When RuBr3 [P63/mcm] is calculated with r2SCAN+rVV10, the density of states within about 0.2 eV of the Fermi level is 0.701 states/eV per atom.
We ran PBE+D3(BJ) on Pd3In2AlI2 [I-4m2] and found that its density of states within about 0.2 eV of the Fermi level is 0.272 states/eV per atom.
We ran vdW-DF-C09 on ZnScZr2 [Pmm2] (6 GPa) and found that its density of states within about 0.2 eV of the Fermi level is 1.017 states/eV per atom.
We ran SCAN on TaGeSi [I4mm] and found that its density of states within about 0.2 eV of the Fermi level is 0.274 states/eV per atom and its mean Fermi velocity is 7.945 10⁵ m/s.
We ran WC on rock-salt TiN [Fm-3m] and found that its density of states within about 0.2 eV of the Fermi level is 0.422 states/eV per atom and its mean Fermi velocity is 7.066 10⁵ m/s.
When Ca2CuO2Cl2 [I4/mmm] is calculated with LDA+U, the density of states within about 0.2 eV of the Fermi level is 0.114 states/eV per atom.
We ran GGA-PBE on L12 AgPt3 [Pm-3m] (-1.5% uniaxial strain along [001]) and found that its density of states within about 0.2 eV of the Fermi level is 0.965 states/eV per atom, its mean Fermi velocity is 4.027 10⁵ m/s, its energy relative to the unstrained cell is 1.216 meV/atom and its uniaxial stress, positive in tension is -1.600 GPa.
When IrPt3Si4 [Pm] (ε_[001] = -2%, uniaxial) is calculated with GGA-PBEsol, the density of states within about 0.2 eV of the Fermi level is 0.218 states/eV per atom, the energy relative to the unstrained cell is 4.293 meV/atom and the uniaxial stress, positive in tension is -4.538 GPa.